Q: What does GGA-PBEsol give for As1 Au3 S4 (#31) (remark: without LO-TO splitting)?
A: The top optical phonon is 377 cm⁻¹.

Q: What does PET-OMat-S (machine-learned potential) give for half-Heusler TiPdGe?
A: The energy of formation is -0.62 eV per atom.